Task: estimate the HSE06-D3(BJ)//r2SCAN+rVV10 with a ωB97M-V cluster correction result for the etch step F2(g) → F (on the site's neighbour Si) + F (on the site's own Si), with the surface's Si-Si parted (the first reaction of F2 near the Si-Si back bond of (*Si)(*SiH)SiF2; once the site has reacted with 1 HF) on H-covered Si(110) with one adatom bound to each topmost Si (1.25 nm² surface cell) (remark: not checked against measurements; its electronic state is in doubt).
Answer: adsorption energy E_ads before reaction (negative = exothermic) -0.08 eV

Task: estimate the rev-vdW-DF2//r2SCAN+rVV10 result for the reaction O-Fe(C5H5)* + H2S → O-Fe(SH)* + CpH (co-reactant's ligand exchange; following O-H* + FeCp2 → O-Fe(C5H5)* + CpH; the grafted Fe is bonded to one O and one OH of the surface) on hydroxylated α-cristobalite SiO2(101) with 4.9 single silanols per nm² (1.63 nm² surface cell) (remark: not checked against measurements).
Answer: E_ads before reaction (negative = bound) -0.49 eV, energy of reaction between isolated reactants and isolated products 0.15 eV, reaction energy from separated reactants to separated products, best site found 0.03 eV, pre-desorption reaction energy, from separated reactants to adsorbed products -0.89 eV and energy cost of desorbing the gaseous product from the surface 1.04 eV